DFT results

Ba2 O6 Ta1 Tm1 [I4/m] was studied in r2SCAN (remark: 4f moments left out), where its net magnetic moment μ equals 0.0 μ_B/atom.
Cs1 La1 Te2 [R-3m] was studied in r²SCAN+rVV10, where its net magnetic moment μ equals 0.0 μ_B/atom.
Al1 Cs2 F6 Li1 [Fm-3m] was studied in r2SCAN, where its net magnetic moment μ equals 0.0 μ_B/atom.
C1 Cd1 F1 O3 Rb1 [P-6] was studied in r2SCAN, where its net magnetic moment μ equals 0.0 μ_B/atom.